| Compound | Symmetry | Case | Theory | Remark | Result |
|---|---|---|---|---|---|
| trigonal intermetallic Ni₄Ag₃In₃ | P-3m1, No. 164 | Ga replacing In (11-fold site), 1 in every 9 substituted | hybrid DFT (HSE06) | - | substitutional energy 0.0 eV |
| BaO8Cl2 | Fddd | F substituting for O (2-fold site), 1 in 32 | SevenNet-0 (machine-learned potential) | - | substitutional energy -1.0 eV |
| orthorhombic AlInPAs (100) | Pmn2₁, No. 31 | 8.2 Å thick | DFT (r2SCAN) | - | surface energy σ 0.8 J/m^2 |
| orthorhombic GaAlSb₂ (gallium aluminum antimonide) | Pmn2₁, No. 31 | (100)-oriented surface, 8.7 Å thick | DFT-PBEsol | - | computed band-gap energy 1.0 eV |
| trigonal YSb₄Te₇ | P-3m1, No. 164 | Sn replacing Sb (3-fold site), 1 in every 12 substituted | r2SCAN+D3(BJ) | - | substitutional energy -1.1 eV |
| TaNbAl2F10 | C2/m | - | DFT-PBEsol | doubtful: it relaxed to a cell whose proportions differ from the given one's by over 8% | formation enthalpy -2.5 eV atom⁻¹ |
| monoclinic Ga₃In₂P₂As₃ | Cm, No. 8 | Zn replacing In (next to 3 As and 1 P), 1 in every 6 substituted | DFT (r2SCAN) | - | substitutional energy 0.2 eV |
| SrMg2Pt | R3m | - | vdW-DF3-opt1 | - | computed band-gap energy 0.0 eV |
| monoclinic Mg₃WO₆ (magnesium tungsten oxide) | P2₁/c, No. 14 | (010)-oriented surface, 10.6 Å thick | rev-vdW-DF2 | doubtful: it includes the strain energy of another functional's geometry | surface energy σ 1.4 J/m^2 |
| tetragonal HfTiCu₂Ge₄ (hafnium titanium copper germanide) | P4mm, No. 99 | neutral Ti vacancy, 32-atom simulation cell | DFT (r2SCAN) | - | density of electronic states g(E) within roughly 0.4 eV on either side of the Fermi level 0.392 states/eV per atom |
| CaAu2Al | Pnma | (100) surface, 3.7 Å film | r2SCAN+SOC | - | vacuum work function 3.8 eV |
| tetragonal Bi₂O₂ClBr | P4mm, No. 99 | 2D sheet, 1-layer-thick film | r2SCAN+D3(BJ) | - | mean nearest-neighbour distance 2.585 Å; thickness d from the bottommost to the topmost atom 5.521 Å; lattice parameter a 3.878 Å |